Simulation summary

tetragonal TaPtNi2 (space group P4/mmm, tetragonal) by SevenNet-l3i5 (machine-learned potential) => energy of formation -0.5 eV per atom
Mo2CrNbN4 (space group P-3m1) by MACE-MPA-0 (machine-learned potential) => lowest optical phonon at the zone centre (negative if imaginary) 114.6 cm⁻¹
orthorhombic AgS2TaO7 (space group Cmcm, orthorhombic) by vdW-DF2 => onset of strong absorption (10 per μm) 3.896 eV, reflectance at 589 nm 13.95 %, refractive index at 589 nm 2.192, extinction coefficient at 589 nm 0.000, refractive index at 193 nm 1.886, extinction coefficient at 193 nm 1.140
orthorhombic Fe3Pt2PdNi2 (space group Pmmm, orthorhombic) by SevenNet-0 (machine-learned potential) (remark: doubtful: it relaxed to a cell whose proportions differ from the given one's by over 8%) => volume 12 Å³ per atom
tetragonal Co4Cu5 (space group I4/mmm, tetragonal) by SevenNet-0 (machine-learned potential) => shear modulus (Hill average) 47.85 GPa, Young's modulus (Hill average) 131.7 GPa, elastic constant C11 251.9 GPa, elastic constant C12 117.5 GPa, elastic constant C13 159.9 GPa, elastic constant C33 224.1 GPa
tetragonal Pt4CoAl5 (space group P4/mmm, tetragonal), +1.5% shear strain between [001] and [100] by hybrid DFT (HSE06) => net moment 0.1 μB per atom
tetragonal CaCdO2 (space group P4/mmm, tetragonal) by RPA@r2SCAN => energy of formation -2.3 eV per atom
Ga5AlP4As2 (space group Cm) by DFT (r2SCAN) => volume 21 Å³ per atom